Simulation summary

monoclinic SrRuP2O8 (C2/m) by mBJ → largest atomic spin magnetic moment 1.545 μB